{"compound": "amorphous SiO2 with 4.1 OH per nm²", "system": "band of the Si-O stretch of OH bonded to Si (mixed with the Si-O stretch of O bonded to Hf and Si; one mode per cell) at the reacting site before the step O-H* + (O)2HfCl2* → (O)3HfCl* + HCl (earlier: HfCl4 binds at O-H and loses Cl as HCl, then the grafted group loses Cl as HCl to another O-H), 1.5 nm² cell", "method": "PBEsol", "remark": "such values missed their lab check in r2SCAN+rVV10; one small patch, and a learned potential made the glass", "harmonic vibrational frequency [cm^-1]": 989}
{"compound": "β-Si3N4(0001) (NH2: 6.0 nm⁻², NH: 6.0 nm⁻²)", "system": "band of the Hf-N stretch of NH2 bonded to Hf and N (mixed with the symmetric Hf-N stretch of NH2 bonded to Hf and Si; one mode per cell) at the reacting site after the step N-HfCl3* + N2H4 → N-HfCl2(NHNH2)* + HCl (earlier: HfCl4 binds at N-H and loses Cl as HCl), 1.5 nm² supercell", "method": "PBEsol", "remark": "such values missed their lab check in r2SCAN+rVV10; the product may have lower forms; less sure, as it couples to atoms that were held", "harmonic vibrational frequency [cm^-1]": 319}
{"compound": "amorphous HfO2 slab bearing 6.7 OH per square nanometer of surface", "system": "band of the bend of OH bonded to two Hf (mixed with the antisymmetric Hf-O stretch of OH bonded to two Hf; the 3rd highest in wavenumber of 4 such; one mode per cell) at the reacting site after the step O-H* + HfCl4 → O-HfCl3* + HCl, 1.2 nm² supercell", "method": "rev-vdW-DF2", "remark": "such values missed their lab check in r2SCAN+rVV10; one small patch, and a learned potential made the glass; the product may have lower forms", "harmonic vibrational frequency [cm^-1]": 593}
{"compound": "fully passivated Si(100)-2×1 with one NH2 on each dimer atom along one side of the row and one H on each along the other", "system": "gain peak (mostly the symmetric C-H stretch of CH3 bonded to C) in the infrared difference spectrum (after less before, reacting groups only, field normal to the surface, 20 cm-1 line width) of the step N-H* + Hf(NEtMe)4 → N-Hf(NEtMe)3* + HNEtMe, 1.2 nm² supercell", "method": "r²SCAN+rVV10", "remark": "the product may have lower forms", "harmonic vibrational frequency [cm^-1]": 3011}
{"compound": "uncovered (111) face of iridium", "system": "band of the scissor of CH2 bonded to C and Ir (mixed with the bend of CH bonded to two C and Ru; one mode per cell) at the reacting site after the step Ru(EtCp)2 → C14H17Ru* + H* (Ru(EtCp)2 dissociates at a C-H bond of an ethyl's CH3), 1.0 nm² supercell", "method": "r²SCAN+rVV10", "remark": "such values missed their lab check in r2SCAN+rVV10; the product may have lower forms", "harmonic vibrational frequency [cm^-1]": 1415}
{"compound": "uncovered (0001) face of ruthenium", "system": "band of the antisymmetric C-H stretch of CH3 bonded to C (2 modes per cell) at the reacting site before the step Et* → CH2=CH2* + H* (earlier: Et is adsorbed alone), 1.0 nm² supercell", "method": "rev-vdW-DF2", "remark": "such values missed their lab check in r2SCAN+rVV10", "intensity-weighted harmonic frequency ΣI_iω_i/ΣI_i [cm^-1]": 2989}